Q: What does HSE06 give for Li3Ti7Ir7Cu3Ga3Sb4 [No. 146]?
A: The calculated band gap is 1.34 eV.